Task: estimate the r²SCAN, harmonic result for GdGe26Si26Bi [R3m].
Answer: r2SCAN frequency of the lowest optical mode at Γ (negative values denote imaginary frequencies) 55 cm⁻¹, maximum Γ-point phonon frequency ω_max (r²SCAN, no non-analytic term correction) 422 cm⁻¹, wavenumber of the largest imaginary mode at the r²SCAN level (written as negative, 0 if absent) 0 cm⁻¹, ω_max (r2SCAN) 422 cm⁻¹, average phonon frequency (r2SCAN) 250 cm⁻¹ and ratio of the frequencies just above and just below the lowest phonon gap in r2SCAN (1 for a gapless spectrum) 1.25